Computed values

Within r2SCAN+rVV10, wurtzite-type AlN with calcium substituted on 12.5% and zirconium on 12.5% of the cation sites (zero stress, single Al36Ca6Zr6N48 SQS, lowest-energy unconstrained switching path found, 48 f.u. reversed) is found to have a saddle-point volume per cation site of 23.79 Å3, a c/a at the transition state of 1.577 and a theoretical E_g (at the transition state) of 2.4 eV.
the reactant complex of the gas-phase oxidative addition Ru(CH3)Cp(CO) + HCl → RuH(CH3)CpCl(CO) (multiplicity: singlet) was studied in r2SCAN-D4//ωB97X-D3(BJ) (remark: not checked against measurements), where its enthalpy change from the free reactants at 298 K equals -49.6 kJ/mol.
the gas-phase dissociative electron attachment e⁻ + C6H5Cl → C6H4Cl⁻ (SMILES Clc1[c]cccc1) + H (parent molecule: chlorobenzene) was studied in r2SCAN-D4//ωB97X-D3(BJ) (remark: not checked against measurements), where its thermodynamic energy threshold E_thr at 0 K equals 3.10 eV.
the gas-phase ion-pair formation e⁻ + SnF(dmamp) → Sn(dmamp)⁺ + F⁻ + e⁻ (dmamp: 1-dimethylamino-2-methyl-2-propoxo) was studied in ωB97M-V//ωB97X-D3(BJ) (remark: not checked against measurements), where its thermodynamic energy threshold E_thr at 0 K equals 7.52 eV.